Within r2SCAN's bands fitted to HSE06's (with spin-orbit coupling), Cd5Te4S [R3m] is found to have a HSE06+SOC band gap of the bands used of 0.84 eV. Within DFT (r2SCAN), the vanadium oxide V2O5 [Fdd2] is found to have an E_form of -2.43 eV per atom. When V2O5 (Pmmn) is measured, the formation enthalpy is -1600 kJ/mol (298 K). Within DFT (r2SCAN), Be2GaO2(BO3) [Imma] is found to have a G-modulus of 107 GPa and a Young's modulus of 273 GPa. Within DFT (r2SCAN), Li2Y2MgHfZr3N8 [Cm] is found to have a K0 of 186 GPa. Ac2HPO2 [Cm] was studied in r2SCAN+D4 with the gap of HSE06, with independent particles, where its k (film, λ = 193 nm) equals 1.26 and its film RI at 193 nm equals 2.88. Within a constant relaxation time in r2SCAN with spin-orbit coupling, Ba3Al2Sb4 [Pnma] (temperature: 900, doping: 19) is found to have an n-type Seebeck coefficient S (10¹⁹ cm⁻³, 900 K, CRTA) of -478 uV/K and a CRTA Seebeck coefficient α at nh = 10¹⁹ cm⁻³ and T = 900 K of 380 uV/K. Within DFT (PBEsol), the nickel gallium germanide Ni3Ga2Ge [P-6m2] is found to have a G-modulus of 75 GPa and a Young's modulus of 193 GPa. Within phonons alone in PBEsol, with the spins held in order, at 300 K, intermetallic Fe6Co2Sn [R-3] is found to have a ρph(300 K) of 6.24 micro-ohm cm and a phonon-limited electron MFP at 300 K of 24.9 nm. Within Boltzmann equation in r2SCAN, the strontium lanthanum aluminum oxide Sr2LaAlO5 [P21/c] (temperature: 300) is found to have a lattice thermal conductivity (κxx + κyy + κzz)/3 at 300 K (r2SCAN, BTE) of 2.00 W m⁻¹ K⁻¹, a minimum over directions of the lattice thermal conductivity κl at 300 K from r2SCAN Boltzmann transport of 1.79 W m⁻¹ K⁻¹, a ratio of κL in the most conductive direction to that in the least conductive at 300 K (Boltzmann transport, r²SCAN) of 1.29, an average frequency-normalised phonon broadening at 300 K at the r2SCAN level of 3.5 % and a r2SCAN coherence fraction κC/(κP + κC) at 300 K of 28 %. RbKHg2Sb2Te5Se [Pmn21] was studied in r2SCANh, where its E_form equals -0.52 eV per atom. Within Boltzmann equation in PET-MAD, on a structure that the potential relaxed and DFT didn't, SrMgZnTeO6 [P-3] (temperature: 300) is found to have a MLIP-BTE fraction of phonon thermal conductivity arising from intermode tunneling at 300 K of 11.79 %, a relative contribution of four-phonon processes to the scattering of heat-carrying modes at 300 K, from the Boltzmann transport equation with a machine-learned potential of 10.0 %, a phonon mean free path at which the normalized cumulative κL reaches 0.5 (BTE with an MLFF, T = 300 K) of 17.9 nm, an a-axis lattice thermal conductivity at 300 K (BTE, machine-learned potential) of 3.68 W m⁻¹ K⁻¹, a BTE-calculated LTC along the b axis at 300 K using a machine-learning force field (MLFF) of 3.68 W m⁻¹ K⁻¹ and a c-axis phonon thermal conductivity κph at T = 300 K (Boltzmann transport equation, MLFF) of 2.10 W m⁻¹ K⁻¹. Within GLLB-SC, the rhodium oxide Rh2O3 [R-3c] is found to have a calculated GLLB-SC direct–fundamental gap difference of 0.21 eV. Within DFT (r2SCAN), the lithium molybdenum nitride LiMo3N4 [Pbcm] is found to have a volume of 9.7 Å3/atom. Within r2SCAN, with a whole hole, ZnAlNOF6 [Pnma] (element: N, hole: whole) is found to have a position of the first maximum in the first derivative of the full-core-hole N K-edge XAS spectrum of 401.5 eV, a position of the first N K-edge XANES peak (full core hole) of 401.8 eV, a X-ray absorption cross section at the first maximum of the nitrogen K edge in the full-core-hole approximation of 16.508 Mb and a position of the nitrogen K-edge absorption maximum in the full core-hole (FCH) approximation of 401.8 eV. Within Boltzmann equation in PET-MAD, on a structure that the potential relaxed and DFT didn't, the silver copper oxide AgCu3O2 [Cmce] (temperature: 300) is found to have a mean LTC at 300 K (phonon Boltzmann equation, machine-learned force field) of 1.46 W m⁻¹ K⁻¹, a κph at 300 K along the most thermally conductive direction, from the BTE using a machine learning potential (MLP) of 1.74 W m⁻¹ K⁻¹, a LTC in the most thermally resistive direction at 300 K from the phonon Boltzmann equation with MLIP force constants of 1.29 W m⁻¹ K⁻¹, a κL,max/κL,min at 300 K (MLIP, BTE) of 1.35, an average lattice thermal conductivity without isotope scattering at 300 K from the Boltzmann transport equation with a machine-learned interatomic potential of 1.46 W m⁻¹ K⁻¹ and a mean ratio of phonon linewidth to phonon frequency at 300 K from the Boltzmann equation with MLIP force constants of 6.17 %. the radium iron tungsten oxide Ra2FeWO6 [I4/mmm] was studied in r2SCAN+U, where its calculated smallest direct band-gap energy Eg,dir equals 2.00 eV.